Calculated properties

crystal, case, theory, remark, log10 of the rate constant of the reaction from the adsorbed state in s⁻¹ (250 °C)
Cu2O(100) with 5.6 bridging OH per nm² (a model of copper's native oxide), "reaction Mo(MeCp)(CO)2(NO) → Mo(MeCp)(CO)(NO)* + CO (Mo(MeCp)(CO)2(NO) = dicarbonyl(methylcyclopentadienyl)(nitrosyl)molybdenum), 1.43 nm² cell, gas at 10 Pa", transition-state theory on HSE06-D3(BJ)//r2SCAN+rVV10, r2SCAN+rVV10 missed its lab check on sticking probabilities; with estimated vibrations, -4.1
a-Si3N4 with 4.3 NH2/nm² and 4.3 NH/nm², "reaction Ru(tmm)(CO)3 → Ru(tmm)(CO)2* + CO (Ru(tmm)(CO)3 = tricarbonyl(trimethylenemethane)ruthenium) at a full inhibitor layer of acetylacetone (enol) (bound by Hacac + NH2* → C5H7O2* + NH3; 3.4 per nm²), 10 Pa gas pressure, 1.16 nm² cell", transition-state theory on optB88-vdW//r2SCAN+rVV10, "not checked against measurements; from a constrained structure, not a true saddle; its edge-sharing tetrahedra may be unusually reactive; one patch of a glass that a learned potential made; the slab has a lower form; with estimated vibrations", -47.9
"Ru (0001), bare", "reaction Hf(NEtMe)4 → Hf(NEtMe)3* + NEtMe* (Hf(NEtMe)4 = tetrakis(ethylmethylamido)hafnium) at a full inhibitor layer of aniline (bound by aniline → C6H6N* + ½ H2; 1.9 per nm²), 10 Pa gas pressure, 1.57 nm² cell", transition-state theory on rev-vdW-DF2//r2SCAN+rVV10, not checked against measurements; with estimated vibrations, -5.7
"methylated amorphous SiO2 (a model of SiOCH), with 2.8 Si-CH3 and 1.4 OH per nm²", "reaction APTES → C9H22NO3Si* + H* (by N-H scission, opening one of the surface's Si-O bonds; APTES = (3-aminopropyl)triethoxysilane), 1.45 nm² cell, gas at 10 Pa", transition-state theory on HSE06-D3(BJ)//r2SCAN+rVV10, r2SCAN+rVV10 missed its lab check on sticking probabilities; one patch of a glass that a learned potential made; the slab may have a lower form; with estimated vibrations, -1.2
amorphous HfO2 surface bearing 6.7 OH groups per nm², "reaction O-H* + Hf(OtBu)4 → O-Hf(OtBu)3* + tBuOH (Hf(OtBu)4 = tetrakis(tert-butoxo)hafnium) at a full inhibitor layer of butylphosphonic acid (bound by BuPO3H2 + OH* → PC4H10O3* + H2O; 3.3 per nm²), 10 Pa gas pressure, 1.19 nm² cell", transition-state theory on optB88-vdW//r2SCAN+rVV10, "not checked against measurements; crowded by its periodic images; from a constrained structure, not a true saddle; one patch of a glass that a learned potential made; other bonds change too; with estimated vibrations", -58.8
amorphous Al2O3 surface bearing 7.2 OH groups per nm², "reaction O-[C4H12NSi]* + HfCl4 → O-HfCl3* + [C4H12NSi]Cl at a full inhibitor layer of bis(dimethylamino)dimethylsilane (bound by SiMe2(NMe2)2 + H* → SiC4H12N* + C2H7N; 1.8 per nm²), 10 Pa gas pressure, 1.11 nm² cell", transition-state theory on rev-vdW-DF2//r2SCAN+rVV10, not checked against measurements; an unconfirmed saddle; one patch of a glass that a learned potential made; the slab has a lower form; with estimated vibrations, -5.4
"Co (0001), bare", "reaction [C5H14NSi]* + Ru(EtCp)2 → EtCp* + [C5H14NSi]Ru(EtCp)* (Ru(EtCp)2 = bis(ethylcyclopentadienyl)ruthenium) at a full inhibitor layer of (dimethylamino)trimethylsilane (bound by SiMe3(NMe2) → SiC5H14N* + ½ H2; 2.0 per nm²), less one molecule per cell,, 10 Pa gas pressure, 1.47 nm² cell", transition-state theory on rev-vdW-DF2//r2SCAN+rVV10, "not checked against measurements; from a constrained structure, not a true saddle; with estimated vibrations", -24.5
pristine TiN(100), "reaction Ru(chd)(CO)3 → Ru(chd)(CO)2* + CO* (Ru(chd)(CO)3 = tricarbonyl(1,3-cyclohexadiene)ruthenium) at a full inhibitor layer of butanethiol (bound by BuSH → C4H9S* + ½ H2; 5.6 per nm²), 10 Pa gas pressure, 1.78 nm² cell", transition-state theory on rev-vdW-DF2//r2SCAN+rVV10, "not checked against measurements; from a constrained structure, not a true saddle; its electronic state is in doubt; the reference layer relaxed to a lower form; with estimated vibrations", -56.9